Simulation summary

[GGA-PBEsol] (110) tetragonal Cr4Al surface [I4/m], 13.6 Å film: surface energy γ = 3.72 J m-2
[PBEsol+DMFT] HoTiGe [P4/nmm]: maximum long-time d-shell magnetic moment in the paramagnetic phase = 0.319 μB, max. instantaneous d moment = 1.658 μB, quasi-particle mass in units of the bare band mass = 1.231
[SevenNet-l3i5 (machine-learned potential)] monoclinic Rh4Co [C2/m]: lowest q = 0 optical phonon frequency ν_opt (minus sign if imaginary) = 113.3 cm⁻¹
[r2SCAN+rVV10] orthorhombic Sr2Zn3InAl4 [C222], gallium at the zinc position (4-fold site), 1 in 9: density of states within about 0.4 eV of the Fermi energy = 0.303 states/eV per atom
[HSE] (110) cubic RhZnSb surface [F-43m], 17.1 Å film (remark: doubtful: it includes the strain energy of another functional's geometry): surface energy γ = 1.01 J m-2
[GGA-PBEsol] monoclinic Y3Cu4Si2 [C2/m]: density of states within about 0.2 eV of the Fermi energy = 0.432 states/eV per atom, isotropic shear modulus μ (Hill approximation) = 49.49 GPa, polycrystalline Young's modulus (Hill) = 127.0 GPa, Poisson's ratio from the Hill-averaged bulk and shear moduli = 0.283, longitudinal sound velocity vl (polycrystalline) = 5.246 km/s, isotropic aggregate VS = 2.885 km/s
[HSE] Rb2RhCo2S4 [Fmmm]: cell length a = 5.812 Å, unit-cell edge length b = 10.12 Å, lattice constant c = 14.33 Å
[HSE] orthorhombic Zr4AlN2 [Cmcm], neutral vacancy on the zirconium sublattice (3-fold site), 28-atom cell, from the pure elements (remark: doubtful: it includes the strain energy of another functional's geometry): E_form = 2.76 eV
[r²SCAN] rhombohedral Sr2ScBiO6 [R-3]: cell length a = 5.833 Å, lattice constant c = 14.09 Å
[HSE06@PBE] orthorhombic LiHTe [Pmc21]: calculated largest spacing between adjacent energy levels near the Fermi level = 2.704 eV, calculated E_LUMO − E_HOMO = 2.704 eV
[rev-vdW-DF2] (110) tetragonal NbRu5Al4 surface [P4/mmm], 8.6 Å film: workfunction = 5.03 eV
[HSE] trigonal Ti3IrCo2 [P-3m1]: magnetic moment per atom = 0.44 μB per atom
[HSE] rhombohedral K2TlAsCl6 [R3]: calculated largest spacing between adjacent energy levels near the Fermi level = 2.950 eV, calculated E_LUMO − E_HOMO = 2.950 eV
[r²SCAN] cubic V3Ni [Pm-3n], antimony at the nickel position, 12.5% Sb: density of states within about 0.4 eV of the Fermi energy = 1.207 states/eV per atom
[GGA-PBEsol] orthorhombic dimagnesium silicate (Mg2SiO4) [Cmc21], bismuth at the magnesium position (4-fold site), 1 in 20: energy of substitution = 7.31 eV
[r2SCAN+rVV10] Mo4S5Se2Te, nanosheet (remark: doubtful): electron affinity = 3.83 eV